First-principles data

| Formula | Case | Method | Remark | IR intensity gain per cell, expressed as a single line of equal peak height [km/mol] |
|---|---|---|---|---|
| (0001)-oriented α-Al2O3 with a hydroxylated surface (15.3 bridging OH sites/nm²) | gain peak (mostly the C-H stretch of CH bonded to two C and Ru) in the infrared difference spectrum (after less before, reacting groups only, field normal to the surface, 20 cm-1 line width) of the step Ru(chd)(CO)3 → Ru(chd)(CO)2* + CO (chd = 1,3-cyclohexadiene), supercell cross-section 1.4 nm² | r2SCAN+rVV10 | not checked against measurements; the product may have lower forms | 9.9 |